Computed values

Formula  Space group  Theory  Result
Ni2CuSi4  R-3m  r2SCAN meta-GGA  ⟨q_Bader⟩(Ni) -1.00 e; ⟨q_Bader⟩(Cu) -0.04 e; ⟨q_Bader⟩(Si) 0.51 e
monoclinic BaWF₇  No. 14  r²SCAN+U  ⟨q_Bader⟩(Ba) 1.75 e; ⟨q_Bader⟩(W) 3.19 e; ⟨q_Bader⟩(F) -0.71 e
SrTa2O6  C2/m  r2SCAN meta-GGA  ⟨q_Bader⟩(Sr) 1.69 e; ⟨q_Bader⟩(Ta) 2.96 e; ⟨q_Bader⟩(O) -1.27 e
orthorhombic Ba₂Ge₂Bi  No. 65  r²SCAN+rVV10  ⟨q_Bader⟩(Ba) 1.22 e; ⟨q_Bader⟩(Ge) -0.75 e; ⟨q_Bader⟩(Bi) -0.93 e
monoclinic CoPt₈Cu₂  No. 12  r2SCAN meta-GGA  ⟨q_Bader⟩(Co) 0.77 e; ⟨q_Bader⟩(Pt) -0.20 e; ⟨q_Bader⟩(Cu) 0.42 e
trigonal LiTlCeBr₆  No. 163  r²SCAN+rVV10  ⟨q_Bader⟩(Li) 0.91 e; ⟨q_Bader⟩(Tl) 0.73 e; ⟨q_Bader⟩(Ce) 2.05 e; ⟨q_Bader⟩(Br) -0.62 e
hexagonal YHS  No. 187  r2SCAN meta-GGA  ⟨q_Bader⟩(Y) 1.96 e; ⟨q_Bader⟩(H) -0.63 e; ⟨q_Bader⟩(S) -1.34 e
trigonal V₈Ge₂C₃N₃  No. 164  r2SCAN meta-GGA  ⟨q_Bader⟩(V) 1.46 e; ⟨q_Bader⟩(Ge) -0.78 e; ⟨q_Bader⟩(C) -1.67 e; ⟨q_Bader⟩(N) -1.71 e